Calculated properties

cubic BN, vacancy–H defect pair (Va_B–H_i), q = -1, C1 (near-C3v) symmetry | RPBE at r2SCAN's lattice | bond length H-N (at the defect) 1.045 Å | distance H···N (to the nearest acceptor that the defect's H faces) 1.91 Å